Computed values

We ran ωB97X-D3(BJ) on the transition state of the gas-phase protolysis InCp + PH3 → In(PH2) + CpH (singlet path) and found that its magnitude of the imaginary vibrational frequency is 1318 cm^-1 and its q_Hirshfeld (first reactant fragment) is 0.01 e.

When substitutional vanadium on the gallium site in beta-Ga2O3 (on Ga bonded to 6 O at 2.00 Å on average, magnetization 0 μB per cell at charge +2 and 1 μB per cell at charge +1, not the lowest-energy form at charge +2) is calculated with HSE06, the (1+/2+) CTL above the VBM is 1.02 eV and the (1+/2+) CTL below the CBM is 3.19 eV.

When the band of the O-H stretch of weakly hydrogen-bonded OH bonded to Si (3 modes per cell) at the reacting site before the step La-O-H* + HfCl4 → La-O-HfCl3* + HCl (earlier: LaCp3 binds at O-H and loses Cp as CpH, then H2O replaces the grafted group's Cp with OH, releasing CpH (twice)) on α-cristobalite SiO2(101) with 4.9 single silanols per nm² (1.6 nm² cell) is calculated with rev-vdW-DF2 (remark: not checked against measurements; other bonds also changed, which the equation doesn't show), the infrared band strength per cell for out-of-plane polarisation is 30 km/mol.

We ran r2SCAN on an In atom (bonded to 6 O; to 5 O without the defect; 2.49 Å from the defect) at interstitial H (charge +1; as a hydroxyl; nearest metals Ga at 2.4 Å, In at 2.5 Å, In at 2.5 Å, Zn at 2.7 Å and Ga at 2.9 Å) in a-In–Ga–Zn–O with cation ratio In:Ga:Zn = 1:3:2 (remark: such values missed their lab check, which had only other elements; a learned potential made the glass) and found that its ¹¹⁵In NQCC (C_Q) is -193 MHz and its electric-field-gradient (EFG) asymmetry η is 0.70.